Computed values

| crystal | symmetry | case | method | theoretical mismatch between the G0W0 gap and 2.3 eV [eV] |
|---|---|---|---|---|
| tetragonal PtK2I6 | I4/m, No. 87 | start: r²SCAN | derived from G₀W₀@r²SCAN | 0.35 |